| Formula | Space group | Case | Functional | Mean atomic volume [Å³/atom] |
|---|---|---|---|---|
| Sr$_2$ZrPd$_3$Sb$_4$ | P$\bar{4}$m2, No. 115 | - | r²SCAN | 24.6 |
| TiCo6Al6 | Immm | +2% biaxial strain in the (001) plane | SevenNet-l3i5 (machine-learned potential) | 13.1 |